1. Ba<sub>2</sub>SrAs<sub>4</sub> (Fdd2, orthorhombic): r2SCAN+rVV10 shifted to the HSE06 gap static index of refraction (electronic only) 3.04, high-frequency relative permittivity 9.22, n(589 nm) 3.75, long-wavelength birefringence 0.329, Δn at 589 nm 1.350, direct absorption edge (α = 1 μm⁻¹) 1.43 eV
2. Mg3P2 (P-3m1): r2SCAN meta-GGA ∂E<sub>g</sub>/∂p -19.9 meV/GPa, computed ∂E<sub>g</sub>/∂(ln V) 1.29 eV, computed logarithmic volume derivative of the minimum direct bandgap -5.35 eV, bulk modulus of elasticity 65.1 GPa
3. KTl<sub>2</sub>V<sub>3</sub>F<sub>12</sub> (R-3m, rhombohedral): HSE06 hybrid DFT computed energy band gap 3.11 eV
4. (NH4)2PO3F·H2O (P21/c): r2SCAN+rVV10 density-of-states mass of conduction electrons 0.54 m0, electron effective density of states (Nc) at room temperature 1e+19 cm⁻³, energy offset of the second conduction band from the first 0.80 eV, valence-band hole effective mass 46 m0, hole density-of-states effective mass 24 m0, hole effective density of states (Nv) at room temperature 3e+21 cm⁻³
5. ordered BaGa<sub>0.25</sub>Al<sub>0.75</sub> (Pmm2, orthorhombic): r2SCAN meta-GGA density of electronic states at ε<sub>F</sub> 0.80 per eV per atom
6. CeOSe (P4/nmm): HSE06 hybrid DFT computed energy band gap 0.57 eV
7. YCu<sub>6</sub>Al<sub>5</sub> (Fddd, orthorhombic): r2SCAN meta-GGA heat of formation -0.41 eV per atom
8. K<sub>2</sub>PdAs<sub>2</sub>Se<sub>6</sub> (P-3, trigonal): r2SCAN+rVV10 nearest-neighbour As–Se distance 2.41 Å, nearest-neighbour Pd–Se distance 2.52 Å, nearest-neighbour K–Se distance 3.30 Å